Calculated properties

I-42d CuBS2(110) on I4/mmm Na2HgO2(110) by r2SCAN+rVV10 => ideal work of separation 0.669 J/m^2, closest atomic contact across the interface 1.40 Å, interfacial dipole energy 1.72 eV